{"compound": "ZB InAs", "system": "Znᵢ, charge state +2, free-carrier scattering neglected, defect concentration 1 × 10²⁰ cm⁻³", "method": "HSE06 (partly with r2SCAN force constants) + T-matrix and Boltzmann transport", "remark": "the same calculation in r2SCAN missed its lab check on dopants that give free carriers; the defect's scattering is probably a little low", "κL (300 K, massless defect, IFC perturbation only) [W/(m K)]": 18.0}
{"compound": "ZnInGaO4", "space_group": "R3m", "system": "Se on O's site, ordered model, (1 Ga + 3 Zn)-coordinated O site, neutral, 1e20 defects/cm³", "method": "r2SCAN + T-matrix and Boltzmann transport", "remark": "this method missed its lab check; the real, disordered material conducts heat much less well", "lattice thermal conductivity along the c axis at 300 K [W/(m K)]": 14.7}